Simulation summary

When a neutral oxygen interstitial in ordered Hf₂Se₀.₅S₀.₅ (P6̄m2, No. 187) (24-atom cell) is calculated with TPSS, the mean density of states in a window of roughly ±0.4 eV centred on E_F is 0.439 states/eV per atom.